With LAK, we obtain for rhombohedral LaGaO₃ (remark: doubtful) a hole mass (harmonic mean over directions) of 1.330 m_e. With PBEsol+D3(BJ), we obtain for MgCdZn2O4 in P3m1 a hole mass (harmonic mean over directions) of 0.668 m_e. Calculations on Sn3GeF8 in C2 with PBE yield a hole mass (harmonic mean over directions) of 1.451 m_e, a shear modulus (Hill average) of 6.29 GPa, a Young's modulus (Hill average) of 15.01 GPa, a highest zone-centre vibration of the computed cell of 474.0 cm⁻¹, an energy of mixing from SnF2 and GeF2 in the P41212 structure of -1.087 meV/atom and a Poisson's ratio (Hill average) of 0.192. Calculations on ZrTiHf₂S₈ in P2/m with PBE+rVV10L yield a hole mass (harmonic mean over directions) of 0.553 m_e. With PBE, we obtain for Li₃PS₂Se₂ in Fmm2 a hole mass (harmonic mean over directions) of 1.199 m_e, a shear modulus (Hill average) of 11.77 GPa and a Young's modulus (Hill average) of 31.29 GPa. With r2SCAN, we obtain for K₃CsCl₂I₂ in I4/mmm (remark: doubtful) a hole mass (harmonic mean over directions) of 1.301 m_e. With PBE, we obtain for Ge2SnSi3N8 in Pm (remark: doubtful) a hole mass (harmonic mean over directions) of 2.768 m_e. With PBEsol+D3, we obtain for a two-dimensional structure of Sn₃SSe₅ in Cm (4-layer stack) a hole mass (harmonic mean over directions) of 0.391 m_e. Calculations on a two-dimensional structure of MoSSe in Imm2 (1 layer thick) with SCAN yield a hole mass (harmonic mean over directions) of 0.596 m_e. Calculations on BiSbSe₂Te in R3m with SCAN yield a hole mass (harmonic mean over directions) of 0.111 m_e. With WC, we obtain for SnGeO₄ in I4̄m2 a hole mass (harmonic mean over directions) of 2.968 m_e. With r2SCAN+D3(BJ), we obtain for Zr₂Hf₃S₉Se in Cm a hole mass (harmonic mean over directions) of 0.746 m_e. Calculations on TiBr₂Cl₂ in P2 with vdW-DF-cx (remark: doubtful) yield a hole mass (harmonic mean over directions) of 1.545 m_e. Calculations on La₂SSe₂ in P6̄m2 with LDA+SOC yield a hole mass (harmonic mean over directions) of 0.427 m_e. With LDA, we obtain for SnMg₄SiO₈ in F4̄3m a hole mass (harmonic mean over directions) of 2.955 m_e and an energy of mixing from Mg2SiO4 and Mg2SnO4 in the Fd-3m structure of 26.84 meV/atom. With PBEsol, we obtain for VLi₃S₄ in P4̄3m a hole mass (harmonic mean over directions) of 1.836 m_e.